Calculated properties

formula; system; method; remark; Rh 3d5/2 BE (vs. E_F, one-point calibration to experiment) [eV]; binding energy offset of the rhodium 3d5/2 photoemission peak from the substrate's own peak [eV]
pristine Rh(111); "surface Rh atom (bonded to 9 Rh, and to Ti of the adsorbate; level with the adsorbate-free surface's top heavy atom) beside intact adsorbed Ti(OMe)4, adsorption density 1.01 nm⁻²"; RPBE ΔSCF on r2SCAN+rVV10 geometries; its lab check passed, but had no case like this; 306.95; -0.27